Computed values

Task: estimate the PBE result for a neutral Ge vacancy in GaAuGeTe4 [I-4, tetragonal] (35-atom cell).
Answer: mean outward relaxation of the nearest neighbours around the defect -0.183 Å and greatest distance moved by any host atom 0.183 Å

Q: What does r2SCAN give for Ag4K2S3 [C2/m, monoclinic]?
A: The average nearest-neighbor distance around K (CN = 13) is 3.486 Å.

Q: What does WC give for vanadium incorporated on the Ti sublattice in FeB-type titanium monosilicide [Pnma, orthorhombic] (25% V)?
A: The density of states within about 0.4 eV of the Fermi energy is 0.536 states/eV per atom.

Task: estimate the LDA result for an ultrathin sheet of Mo4Se3STe4 (remark: doubtful).
Answer: harmonic average of the effective mass of holes over crystal directions 0.946 m0